DFT results

| Crystal | Case | Functional | Remark | Adsorption energy penalty vs. the clean surface (positive = weaker binding) [eV] |
|---|---|---|---|---|
| NH2NH adsorbed on Ru(10-15) precovered with 2.4 Me-amd per nm² | 1.69 nm² cell, Me-amd: N,N'-dimethylacetamidinate | r²SCAN+rVV10//rev-vdW-DF2 | the same calculation in rev-vdW-DF2 missed its lab check on clean surfaces; the clean surface was searched harder than the layer; the clean surface's cell may differ in width | 0.70 |